DFT results

crystal, space group, method, result
trigonal LaCuS2, P3m1, HISS, lowest q = 0 optical phonon frequency ν_opt (minus sign if imaginary) 29.87 cm^-1
tetragonal ScPt6In, P4/mmm, PBEsol, mean atomic volume 15.7 Å³ per atom
Hf2ZnCu, P4/mmm, PBEsol, B0 133 GPa
monoclinic WZn, P21/m, PET-MAD-S 1.6 (machine-learned potential), formation energy from the elements 0.18 eV atom⁻¹